{"formula": "Sr2ZrSnO6", "sg": "I4/m", "case": "Bi substituting for Sr, 1 in 6", "xc": "PET-OMat-S+D3(BJ) (machine-learned potential)", "ΔE_sub [eV]": 5.58}